C24H20ClNO2Se2 (P-1) by r2SCAN+D3(BJ) -> calculated electronic band gap 1.0 eV
BaSrNiSbO6 (F-43m), +2% biaxial strain in the (001) plane, other dimensions held by PBEsol+DMFT -> largest paramagnetic-state d-shell local moment at long times 0.744 μB, instantaneous d-shell moment (maximum over sites) 1.418 μB, ratio of the quasiparticle effective mass to the band mass 2.652
Sc2Y2GaSb5 (R-3m) by PBEsol -> formation energy from the elements -0.8 eV atom⁻¹
Pb6SiGeO2 (P4/mmm), in the Ca6SiGeO2 lattice by PBEsol -> average nearest-neighbor distance 2.523 angstrom, average Pb-site bond length (2 nearest neighbors) 2.332 angstrom
Sc4TiCd5 (P4/mmm) by PBEsol -> V/N 21 Å³/atom
rock-salt RbF, +2% strain along [001], no Poisson relaxation by PBEsol (remark: doubtful) -> harmonic mean of the directional hole effective masses 2.774 mₑ
MgAlInGeO6 (R3) by HSE06 -> calculated electronic band gap 5.0 eV
Sr2ScAuO6 (Fm-3m), at 6 GPa by PBEsol -> V/N 12 Å³/atom
Ag4InGa5 (Cm) by r2SCAN (remark: doubtful: it includes the strain energy of another functional's geometry) -> formation energy from the elements 0.1 eV atom⁻¹
Ge3Sn4 (P-3m1) by r2SCAN -> V/N 25 Å³/atom
ramsdellite-type TiO2, +1.2% axial strain in the [001] direction by LDA -> calculated minimum direct band gap 2.581 eV [expt.: unstrained TiO2 (anatase, I41/amd): smallest direct gap 3.5 eV]
HfFe4Zr (F-43m), +2% uniaxial strain along [001] by r2SCAN+rVV10 -> V/N 15 Å³/atom
V3S2Te4 (P3m1), non-spin-polarized by v2-sregTM -> calculated electronic band gap 0.0 eV
α-quartz SiO2 (P3221), +3% shear strain between [0001] and [11-20] by HSE06 -> conduction-band effective mass 0.51 mₑ [expt.: SiO2 (amorphous): electron mass 0.5 m_e (film, tunnelling effective mass, thermally grown thin oxide, Fowler-Nordheim tunnelling)]
Cs2ZnSi (Cmcm) by PBEsol (remark: doubtful) -> conduction-band effective mass 0.40 mₑ
Rh2Pd3Pt3 (C222) by PBEsol+SOC -> density of states within about 0.2 eV of the Fermi energy 1.759 states/eV per atom
TiZrVTe6 (Cm) by r2SCAN+rVV10 -> mass density 6.269 g/cm3, average nearest-neighbor distance 2.778 angstrom, lattice parameter a 14.86 angstrom, unit-cell edge length b 3.812 angstrom, cell length c 9.442 angstrom, angle between the a and c axes of the conventional cell 108.9 deg
K3TaSe3Te (Cmc21) by HSE06 -> calculated minimum direct band gap 2.565 eV
CrMn2 (Fd-3m), in the WMn2 lattice by r2SCAN (remark: doubtful) -> density of states within about 0.2 eV of the Fermi energy 1.410 states/eV per atom, spin polarization near the Fermi level 46.69 %, highest spin moment of any atom 1.621 μB
CuInSn (P4/nmm) by PBEsol -> density of states within about 0.4 eV of the Fermi energy 0.348 states/eV per atom, energy difference ΔE with respect to the P42/mmc ordered configuration 4.531 meV atom⁻¹
LaCrCl2F4 (I4/mmm), ferromagnetic (110) sheets with alternating magnetization by PBE0 (remark: doubtful: it includes the strain energy of another functional's geometry) -> E − E(FM start) -0.82 meV per Cr atom
Tl2TeO4 (I4/mmm) by SevenNet-0 (machine-learned potential) (remark: doubtful: it relaxed to a cell whose proportions differ from the given one's by over 8%) -> second-order elastic constant C44 4.66 GPa, Poisson's ratio νH in the Hill approximation 0.212
Hf3SnS5Te3 (P3m1) by optB88-vdW -> density of states within about 0.4 eV of the Fermi energy 0.307 states/eV per atom
BaNiGe2 (R-3m) by PBEsol -> formation energy from the elements -0.5 eV atom⁻¹